gaseous MoCl2(PMe3)2⁺, quartet, cation of: dichlorobis(trimethylphosphine)molybdenum / PBE0-D3(BJ)//ωB97X-D3(BJ) (remark: a ground state's spin is unsure) / electronic energy of the doublet relative to the quartet: 0.08 eV
gaseous MoCpH2, name: (cyclopentadienyl)dihydridomolybdenum / PBE0-D3(BJ)//ωB97X-D3(BJ) / electronic energy of the doublet relative to the quartet: 0.23 eV
gaseous Mo(EtCp)2⁺, quartet, cation of: bis(ethylcyclopentadienyl)molybdenum / PBE0-D3(BJ)//ωB97X-D3(BJ) / electronic energy of the doublet relative to the quartet: 0.33 eV
gaseous PtF4⁺, quartet, cation of: platinum tetrafluoride / ωB97M-V//ωB97X-D3(BJ) (remark: the doublet is spin-contaminated, so the true gap may differ much) / electronic energy of the doublet relative to the quartet: 0.41 eV
gaseous CoMe(CO)⁺, quartet, cation of: carbonyl(methyl)cobalt / r2SCAN-D4//ωB97X-D3(BJ) (remark: the doublet is spin-contaminated, so the true gap may differ much) / electronic energy of the doublet relative to the quartet: 0.01 eV
gaseous ReI4, name: rhenium tetraiodide / B2GP-PLYP-D3(BJ)//ωB97X-D3(BJ) / electronic energy of the doublet relative to the quartet: 0.03 eV
gaseous Si(NH3)⁻, quartet, in loosely held pieces, anion of: amminesilicon / PBE0-D3(BJ)//ωB97X-D3(BJ) (remark: the doublet is spin-contaminated, so the true gap may differ much) / electronic energy of the doublet relative to the quartet: 0.41 eV
gaseous RhOF⁻, quartet, anion of: fluorooxorhodium / B2GP-PLYP-D3(BJ)//ωB97X-D3(BJ) (remark: the doublet is spin-contaminated, so the true gap may differ much) / electronic energy of the doublet relative to the quartet: 0.30 eV
gaseous NbOF⁻, quartet, anion of: fluorooxoniobium / PBE0-D3(BJ)//ωB97X-D3(BJ) (remark: the doublet is spin-contaminated, so the true gap may differ much; a ground state's spin is unsure) / electronic energy of the doublet relative to the quartet: 0.26 eV
gaseous PdO(OH), name: hydroxooxopalladium / ωB97M-V//ωB97X-D3(BJ) (remark: the doublet is spin-contaminated, so the true gap may differ much) / electronic energy of the doublet relative to the quartet: 0.29 eV
gaseous W(CO)2(N2)⁺, quartet, cation of: dicarbonyl(dinitrogen)tungsten / PBE0-D3(BJ)//ωB97X-D3(BJ) / electronic energy of the doublet relative to the quartet: 0.11 eV
gaseous WCl2(NH2), name: amidodichlorotungsten / ωB97M-V//ωB97X-D3(BJ) (remark: the doublet is spin-contaminated, so the true gap may differ much) / electronic energy of the doublet relative to the quartet: 0.39 eV
gaseous Ti(C5Me5), name: (pentamethylcyclopentadienyl)titanium / r2SCAN-D4//ωB97X-D3(BJ) (remark: the doublet is spin-contaminated, so the true gap may differ much; a ground state's spin is unsure) / electronic energy of the doublet relative to the quartet: 0.24 eV
gaseous TiBr2⁻, quartet, anion of: titanium dibromide / B2GP-PLYP-D3(BJ)//ωB97X-D3(BJ) (remark: a ground state's spin is unsure) / electronic energy of the doublet relative to the quartet: 0.15 eV
gaseous IrI⁻, quartet, anion of: iridium monoiodide / PBE0-D3(BJ)//ωB97X-D3(BJ) (remark: a ground state's spin is unsure) / electronic energy of the doublet relative to the quartet: 0.09 eV
gaseous TiCp(NMe2)⁻, quartet, anion of: (cyclopentadienyl)(dimethylamido)titanium / ωB97M-V//ωB97X-D3(BJ) (remark: the doublet is spin-contaminated, so the true gap may differ much; a ground state's spin is unsure; more diffuse functions might bind the anion more) / electronic energy of the doublet relative to the quartet: -0.03 eV